Task: estimate the rVV10 result for H₂InF₅ in #1.
Answer: shear modulus (Hill average) 14.36 GPa, Young's modulus (Hill average) 36.93 GPa and Poisson's ratio (Hill average) 0.286

Q: What does PET-OMat-S (machine-learned potential) give for Hf2RuCu in P4/mmm?
A: The shear modulus (Hill average) is 61.70 GPa, the Young's modulus (Hill average) is 163.3 GPa, the elastic constant C11 is 251.6 GPa, the elastic constant C12 is 105.0 GPa, the elastic constant C13 is 120.6 GPa and the elastic constant C33 is 199.2 GPa.

Task: estimate the rVV10 result for Hf₃S₃SeTe₂ in #157.
Answer: shear modulus (Hill average) 21.03 GPa, Young's modulus (Hill average) 52.11 GPa, elastic constant C11 105.2 GPa, elastic constant C12 22.25 GPa and elastic constant C13 10.74 GPa

Task: estimate the PET-OMat-S (machine-learned potential) result for Cd₃SSeTe in #156.
Answer: shear modulus (Hill average) 13.86 GPa, Young's modulus (Hill average) 37.50 GPa, elastic constant C11 65.12 GPa, elastic constant C12 31.64 GPa, elastic constant C13 29.30 GPa and elastic constant C33 70.73 GPa

Q: What does GFN1-xTB (tight binding) give for B5N3PAs in Imm2?
A: The shear modulus (Hill average) is 204.6 GPa, the Young's modulus (Hill average) is 486.4 GPa, the Poisson's ratio (Hill average) is 0.189, the Vickers hardness (empirical estimate) is 30.89 GPa and the longitudinal speed of sound in a polycrystal is 11.54 km/s.

Task: estimate the MACE-MPA-0 (machine-learned potential) result for PtVO₄ in #109 (remark: not the ground state).
Answer: shear modulus (Hill average) 78.52 GPa, Young's modulus (Hill average) 210.4 GPa, Poisson's ratio (Hill average) 0.340, longitudinal speed of sound in a polycrystal 6.391 km/s, transverse speed of sound in a polycrystal 3.149 km/s and elastic Debye temperature 475.7 K

Task: estimate the PBEsol result for OsBeGe in #107.
Answer: shear modulus (Hill average) 170.1 GPa, Young's modulus (Hill average) 409.2 GPa, elastic constant C11 423.4 GPa, elastic constant C12 128.1 GPa and elastic constant C13 123.2 GPa

Q: What does SevenNet-0 (machine-learned potential) give for Cu₂ScCaGe₂ in #164?
A: The shear modulus (Hill average) is 29.08 GPa, the Young's modulus (Hill average) is 77.26 GPa, the elastic constant C11 is 140.6 GPa, the elastic constant C12 is 71.19 GPa, the elastic constant C13 is 47.30 GPa and the elastic constant C33 is 90.30 GPa.

Q: What does PET-OMat-S (machine-learned potential) give for AgAuY in #63?
A: The shear modulus (Hill average) is 25.30 GPa, the Young's modulus (Hill average) is 68.85 GPa, the Poisson's ratio (Hill average) is 0.361, the longitudinal speed of sound in a polycrystal is 3.411 km/s, the transverse speed of sound in a polycrystal is 1.593 km/s and the elastic Debye temperature is 191.0 K.

Q: What does rVV10 give for NbS₂IBr in #2?
A: The shear modulus (Hill average) is 13.07 GPa, the Young's modulus (Hill average) is 33.41 GPa and the Poisson's ratio (Hill average) is 0.278.

Q: What does PET-OMAD-S (machine-learned potential) give for Al₂GaAs₃ in #71?
A: The shear modulus (Hill average) is 26.49 GPa, the Young's modulus (Hill average) is 71.36 GPa, the Poisson's ratio (Hill average) is 0.347, the longitudinal speed of sound in a polycrystal is 4.628 km/s, the transverse speed of sound in a polycrystal is 2.241 km/s and the elastic Debye temperature is 284.6 K.

Q: What does PET-OMAD-S (machine-learned potential) give for CaB₂C₂ in #58?
A: The shear modulus (Hill average) is 101.9 GPa, the Young's modulus (Hill average) is 236.6 GPa, the Poisson's ratio (Hill average) is 0.161, the longitudinal speed of sound in a polycrystal is 9.793 km/s, the transverse speed of sound in a polycrystal is 6.224 km/s and the elastic Debye temperature is 921.1 K.